First-principles data

## α-cristobalite SiO2(101) with 4.9 single silanols per nm², C atom (in C2H6GaN; bonded to 3 H and N; one of 2 alike) of the adsorbed product of the step O-Ga(NMe2)2* + H → O-Ga(NMe2)* + HNMe2 (earlier: Ga(NMe2)3 monomer binds at O-H and loses NMe2 as HNMe2), coverage 0.61 per nm²
PBEsol ΔSCF on r2SCAN+rVV10 geometries results
remark: not checked against measurements; the product may have lower forms
core-level C 1s binding-energy shift (relative to C bonded to 3 H and N in gaseous Ga(NMe2)3): 0.18 eV